Computed values

Q: What does hybrid DFT (HSE06) give for Li2AcGaSe3S (#8)?
A: The computed bandgap is 2.9 eV.

Q: What does PBEsol+D3(BJ) give for AgNCO (#63) (remark: doubtful: it relaxed to a cell whose proportions differ from the given one's by over 8%; without LO-TO splitting)?
A: The top zone-centre optical mode is 2151 1/cm.

Q: What does hybrid DFT (HSE06) give for Cs2SnHgBr6 (R-3) (+1.2% biaxial strain in the (0001) plane)?
A: The computed bandgap is 0.9 eV.

Q: What does SevenNet-0+D3(BJ) (machine-learned potential) give for BaSr4N2S2 (#12)?
A: The atomic volume is 26 Å³/atom.

Q: What does DFT-PBEsol give for NaSr2O6I (#148)?
A: The static dielectric constant is 13.

Q: What does PET-OMat-S (machine-learned potential) give for Lu3Zn2Ga (#123)?
A: The atomic volume is 21 Å³/atom.

Q: What does AM05 give for Ba2Mg2P2O (I4/mmm)?
A: The computed minimum vertical band gap is 0.411 eV.

Task: estimate the DFT-PBEsol result for NiAs-type RhBi (P63/mmc).
Answer: B_0 132 GPa

Task: estimate the DFT (LDA) result for Ti2Cu3Ga (#123) (at the lattice parameters of Ti2Ru3Ga) (remark: doubtful).
Answer: electronic density of states near the Fermi level (within about 0.2 eV) 0.943 states/eV per atom

Task: estimate the SCAN result for Pd2Cu3In3 (#189) (remark: doubtful: it includes the strain energy of another functional's geometry).
Answer: formation energy -0.2 eV/atom

Q: What does SevenNet-l3i5 (machine-learned potential) give for Cr2InB2 (#65) (+4.5% strain along [010], no Poisson relaxation)?
A: The softest optical mode frequency at q = 0 (negative if unstable) is 55.33 1/cm.

Q: What does DFT-PBEsol give for Li2BrClF8 (#81) (remark: doubtful)?
A: The harmonic average of the effective mass of holes over crystal directions is 7.393 m_e.